Calculated properties

compound, case, functional, remark, "W 4f7/2 binding energy (referenced to the Fermi level, calibrated to one measured line) [eV]", W 4f7/2 binding energy shift relative to the substrate peak [eV]
bare W(110), "surface W atom (bonded to H and 10 W; level with the adsorbate-free surface's top heavy atom; one of 2 alike) beside intact adsorbed Ti(NMe2)4, coverage 0.88 per nm²", PBEsol ΔSCF on r²SCAN+rVV10 geometries, "its lab check passed, but had no case like this; at best metastable, as a reacted form is lower", 31.14, -0.25